Crystal  System  Functional  Remark  Result
HCHO* → CH₂* + O* on Mo(110) already carrying 1.7 × 10¹⁴ C₆H₆/cm²  1.75 nm² cell  r2SCAN+rVV10//rev-vdW-DF2  the same calculation in rev-vdW-DF2 missed its lab check on clean surfaces' barriers; any barrier to entering the layer is left out  energy of the transition state relative to the gas-phase reactant -2.18 eV
AlH₃(N(CH₃)₃)* → AlH₂(N(CH₃)₃)* + H* on Rh(111) precovered with 6.0 Cl per nm²  1.01 nm² cell  optB88-vdW//rev-vdW-DF2  the same calculation in rev-vdW-DF2 missed its lab check on clean surfaces' barriers; the saddle has no imaginary mode on a rigid slab; the saddle is mainly another motion than the bond's breaking  energy of the transition state relative to the gas-phase reactant -3.44 eV; energy of the transition state less that on the clean surface, both relative to the gas 0.34 eV
reaction IrCp(CO)2* → IrCp(CO)* + CO* on Ir(111) precovered with 5.6 NH per nm²  1.61 nm² cell  RPBE//rev-vdW-DF2  the layer has a lower arrangement that the search missed; counts from the reactant's rearranged layer; the top may be too high, as its layer is in a higher form than the reactant's; the search may have missed a lower arrangement of the layer  energy of the transition state relative to the gas-phase reactant 0.24 eV
the reaction NH3* → NH2* + H* on Ru(0001) precovered with 1.9 (MeCp) per nm²  1.59 nm² cell  optB88-vdW//rev-vdW-DF2  the same calculation in rev-vdW-DF2 missed its lab check on clean surfaces' barriers; any barrier to entering the layer is left out  energy of the transition state relative to the gas-phase reactant 0.24 eV
the reaction Ni(CH2CHCH2)(Cp)* → Ni(Cp)* + CH2CHCH2* on Ni/Si-terminated NiSi(111) precovered with 4.3 I per nm²  1.16 nm² cell  rev-vdW-DF2  this method missed its lab check on clean surfaces' barriers; the layer rearranges into a higher form than its reference, and a lower one may exist; any barrier to entering the layer is left out  energy of the transition state relative to the gas-phase reactant 0.28 eV